First-principles data

formula, space group, system, method, remark, result
polar orthorhombic (Pca21) ZrO2 with N on 1.56% of the anion sites and H on 1.56% of the anion sites, -, "stress-free, Zr32O62NH cell, uniform polarization reversal through the tetragonal structure", DFT (r2SCAN), the same calculation in r2SCAN+rVV10 missed its lab check; real films switch at far lower fields, intrinsic coercive field from the path's steepest slope (forward) 9.9 MV/cm; intrinsic coercive field from the path's steepest slope (backward) 9.5 MV/cm
"hydroxylated α-cristobalite SiO2(101) (single silanols, 4.9 OH/nm²)", -, "reaction O-Si(OEt)3* + N2H4 → O-Si(OEt)2(NHNH2)* + EtOH (co-reactant's ligand exchange; following O-H* + Si(OEt)4 → O-Si(OEt)3* + EtOH; the grafted Si is bonded to one O of the surface), 1.63 nm² surface cell", transition-state theory on HSE06-D3(BJ)//r2SCAN+rVV10 with a ωB97M-V cluster correction, r2SCAN+rVV10 missed its lab check on barriers; a higher saddle may lie on the way, "log10 of the rate constant of crossing the barrier in s⁻¹ (from the adsorbed state, 300 °C) -1.0; log10 of the rate constant of crossing the barrier in s⁻¹ (from the adsorbed state, 400 °C) 0.8"
single adatom of Nb at a step of type A (square microfacet) on Os(0001), -, -, r2SCAN+rVV10, -, energy at the step's foot relative to the terrace -1.501 eV
a bilayer of MoSiGeN4 (N-Si-N-Mo-N-Ge-N from the bottom) on MoSiGeN4 (N-Ge-N-Mo-N-Si-N from the bottom) sliding from AbBcBbA BaAcAaB to AbBcBbA CbBaBbC stacking, -, "sites lettered from the bottom, anions in capitals", r2SCAN+rVV10, not checked against measurements, lattice constant (fixed at the lone layer's) 2.942 Å; magnitude of the electrostatic potential step across a lone MoSiGeN4 layer on this lattice 0.527 V; interlayer binding energy (in AbBcBbA BaAcAaB stacking) 29.87 meV/Å²; sliding barrier (out of AbBcBbA BaAcAaB stacking) 49.94 meV per unit cell; sliding barrier per area (out of AbBcBbA BaAcAaB stacking) 6.661 meV/Å²; sliding barrier (out of AbBcBbA CbBaBbC stacking) 0.53 meV per unit cell
amorphous In-Zn-O with In:Zn = 2:1, -, "O atom (bonded to 3 In and 1 Zn; 3.42 Å from the defect) at an O vacancy (charge 0; the missing O was bonded to 4 In; nearest metals In at 1.4 Å, In at 2.0 Å, In at 2.4 Å, In at 2.8 Å and Zn at 3.7 Å)", DFT (r2SCAN), such values missed their lab check; a learned potential made the glass, quadrupole coupling C_Q of ¹⁷O -2.27 MHz; field-gradient asymmetry η 0.53
reaction Sc(Me-amd)Cp2* → Sc(cyclo[CCHCHCHCH])(Me-amd)(Cp)* + H* on Sc/Si-terminated ScSi(010) (axes c < a < b), -, "Me-amd: N,N'-dimethylacetamidinate", RPBE//rev-vdW-DF2, "an adsorbate's ring lies on the surface, and has nearly left its metal", activation barrier from the adsorbed reactant 0.95 eV
diffusion of the interstitial B along the Σ7 (321)[-111] symmetric tilt grain boundary in CsCl-type RuAl, -, -, RPBE, not checked against measurements, segregation energy from the same defect in bulk RuAl (negative if bound) -1.31 eV
amorphous 3:1:1 indium-gallium-zinc oxide, -, "O atom (bonded to 3 In and 1 Ga; 2.59 Å from the defect) at an O vacancy with one H 2.8 Å away (charge -1; as H on metal; the missing O was bonded to 3 In and 1 Ga; the metals nearest to the vacant site are Ga at 1.4 Å, In at 2.0 Å, In at 2.5 Å, In at 3.6 Å and Ga at 3.9 Å)", DFT (r2SCAN), "not checked against measurements; a learned potential made the glass; metals trap two of the electrons, and in HSE06 such forms are almost never as stable as charge +1; without the cell's charged background, about 0.2 eV higher per unit of positive charge; with the core hole its sign may differ", initial-state O 1s binding-energy shift (relative to its element's mean in the defect-free film) 0.78 eV; initial-state O 1s binding-energy shift (relative to the same atom without the defect) -0.01 eV
SiH(CH3)3* → SiH(CH3)2* + CH3* on Ir(111) precovered with 7.8 Cl atoms/nm², -, 1.03 nm² surface supercell, harmonic transition-state theory on r2SCAN+rVV10//rev-vdW-DF2, "the same calculation in rev-vdW-DF2 missed its lab check on clean surfaces' barriers; the saddle has no imaginary mode on a rigid slab; the layer rearranges into a higher form than its reference, and a lower one may exist; the search may have missed a lower arrangement of the layer; the saddle is mainly another motion than the bond's breaking; may be too fast, as any rise to the separated fragments isn't counted", "log10 of the forward rate constant in s⁻¹ (200 °C) -19.1; log10 of the forward rate constant in s⁻¹ (300 °C) -14.0; log10 of the forward rate constant in s⁻¹ (400 °C) -10.4; log10 of the reaction probability per collision from the gas (300 °C, if the layer doesn't block it) -26.6"
monoclinic ZrO2, P21/c, "N on O's site next to Si on Zr's site, charge +2, spin 1/2, on the O site with 3 Zr at a mean 2.09 Å, about C1 symmetry, nucleus: Si with 4 O at 1.71 to 1.79 Å and 1 N at 1.84 Å, part of the defect, 1.84 Å from the atom with the most spin", hybrid DFT (HSE06), the isotropic part lacks core polarization, principal ²⁹Si hyperfine value (smallest in size) 22.2 MHz; principal ²⁹Si hyperfine value (middle in size) 24.1 MHz; principal ²⁹Si hyperfine value (largest in size) 24.8 MHz
CH3CH2I* → CH2CH2I* + H* on acac-precovered Mo(110) (2.3 acac/nm²), -, "1.75 nm² cell, acac: acetylacetonate", optB88-vdW//rev-vdW-DF2, "the same calculation in rev-vdW-DF2 missed its lab check on clean surfaces' barriers; the layer has a lower arrangement that the search missed; the path may rise further; only an estimate, as no saddle converged; a reactant or product has no intact minimum; further bonds break past the saddle", activation barrier from the adsorbed reactant 0.53 eV
gaseous Y(NHMe)3, -, name: tris(methylamido)yttrium, r2SCAN-D4//ωB97X-D3(BJ), not checked against measurements, vertical ionization energy 6.91 eV; adiabatic ionization energy 6.98 eV; adiabatic electron affinity 0.36 eV; anion vertical detachment energy 0.61 eV
"saddle-point configuration for an inward Cl hop at the (Co,Si)-terminated CoSi(100) surface", -, "1.3 Cl nm⁻², linking the most stable surface site with the most stable site at a depth of 2.15–4.3 Å", rev-vdW-DF2, the saddle leads to a state with a displaced host atom, vibrational frequency of Cl in the fixed host (lower of two modes across the path) 361 cm⁻¹; vibrational frequency of Cl in the fixed host (higher of two modes across the path) 430 cm⁻¹
clean Si(001)-2×1 with rebonded SB steps, -, "reaction NH3(g) → NH2* + H* (dissociative adsorption) at the two atoms of the upper terrace's last dimer (bare Si and bare Si), 4.73 nm² cell", r2SCAN+rVV10, "the steps were kept buckled, though a level form with spins is lower in some methods", length of the new N-Si bond in the product 1.72 Å; length of the new H-Si bond in the product 1.49 Å
single Cs atom on suspended single-layer 1H-MoTe2 with one V_Te in the top face, -, "relaxed adsorption geometry, approach from above, periodic sheet of 62 atoms", r2SCAN+rVV10, -, highest filled level relative to the vacuum (on the atom's side) -4.06 eV; lowest empty level relative to the vacuum (on the atom's side) -3.38 eV
(-101) twin-boundary diffusion of the O vacancy in monoclinic HfO2, -, net charge 0 e, hybrid DFT (HSE06), the same calculation in r2SCAN missed its lab check; not relaxed in its magnetic state, segregation energy from the same defect in bulk HfO2 (negative if bound) -0.16 eV
"a-Si3N4 surface (4.3 NH2 nm⁻², 4.3 NH nm⁻²)", -, "band of the Si-N stretch of NH2 bonded to Si (2 modes per cell) at the reacting site after the step N-H* + Hf(NMe2)4 → N-Hf(NMe2)3* + HNMe2, 1.2 nm² supercell", r2SCAN+rVV10, "not checked against measurements; one small patch, and a learned potential made the glass; the product may have lower forms", "infrared intensity (per cell, field normal to the surface) 29 km/mol"
amorphous 1:4:1 indium-gallium-zinc oxide, -, "O atom (bonded to 2 Ga and 1 Zn at 1.85 to 1.99 Å), pristine, quenched model 3", HSE06 on r2SCAN geometries, such values missed their lab check; a learned potential made the glass, quadrupole coupling C_Q of ¹⁷O 5.81 MHz
O on N's site with added H near the interface of Si3N4 on the polar faces of Al0.25Ga0.75N, -, "4.1 Å into Al0.25Ga0.75N from its metal-face (0001) plane, which forms interface 1 with Si3N4", hybrid DFT (HSE06), one site in one model; the passivant doesn't stay bonded at the defect; not checked against measurements, binding energy (positive if bound) relative to interstitial H 5.8 Å into the Al0.25Ga0.75N (Fermi level at the CBM of Al0.25Ga0.75N) 0.92 eV
non-crystalline Al2O3 layer over a non-crystalline SiO2 underlayer, -, Al atom (bonded to 5 O at 1.77 to 2.09 Å; 4.6 Å from the defect's centre; 1.8 Å into the amorphous Al2O3 from the interface) at interstitial H (charge +1; 0.1 Å into the amorphous Al2O3 from the interface) in a stack, r2SCAN ΔSCF on HSE06 geometries, atoms' shifts narrowly missed their lab check; one small model of the interface; includes a wider rearrangement of the stack; the frozen core made Al's shifts 12% off in test molecules, core-level Al 2p binding-energy shift (relative to the same atom without the defect) 0.60 eV
rutile GeO2, P42/mnm, "C on O's site, charge -1, 1 unpaired electron, no free-carrier scattering, 1e20 defects/cm³, 300 K, relaxation-time approximation", PBEsol (partly with r2SCAN force constants) + T-matrix and Boltzmann transport, the same calculation in r2SCAN missed its lab check on dopants that give free carriers; the defect's scattering is probably a little low; leaves out scattering by the defect's spin or reorientation, phonon frequency (below which 50% of the heat is carried) 3.8 THz; phonon mean free path (below which 50% of the heat is carried) 61 nm
"Sr- and Ta-codoped o-Hf0.5Zr0.5O2 (Pca2₁), Sr at 6.25% and Ta at 12.5% of the cation sublattice", -, "no applied stress, one SQS realization with cell contents Hf13Zr13Ta4Sr2O64", HSE06 on r2SCAN+rVV10 geometries, not checked against measurements, calculated band gap (counting any defect levels) 5.2 eV
substitutional Hf on an In site near the amorphous HfO2/amorphous In2O3 interface, -, "3.0 Å deep in the a-In2O3 layer measured from interface 1, bonded to 6 O", hybrid DFT (HSE06), one site in one model; a metastable level; the glass itself may hold the carrier, transition level above valence band of amorphous In2O3 (+2/+1) 0.51 eV; transition level below conduction band of amorphous In2O3 (+2/+1) 1.53 eV; transition level above valence band of amorphous HfO2 (+2/+1) 0.76 eV; transition level below conduction band of amorphous HfO2 (+2/+1) 4.79 eV
In-doped polar orthorhombic HfO2 (Pca2₁) with In on 6.25% of cation sites and charge-compensating vacancies on 1.56% of O sites, -, "(111) thin film, in-plane biaxial strain -2%, one Hf30In2O63 quasirandom supercell, homogeneous ferroelectric switching with the path passing through the tetragonal polymorph", r2SCAN+rVV10, the tetragonal structure is distorted, mean travel of the anions relative to the cations 0.560 Å; effective charge of an anion over its travel -1.96 e